Calculated properties

At the r2SCAN+rVV10 level, BF₃ on clean β-Si₃N₄(0001) (coverage 0.67 × 10¹⁴ cm⁻², molecular state) (remark: the surface is metastable, as it has a lower form; at best metastable, as a reacted form is lower in r2SCAN+rVV10) shows a shortest nonbonded B···N distance between adsorbate B and surface N of 3.30 Å and a largest-magnitude change in B-F bond length on adsorption (signed) of 0.004 Å.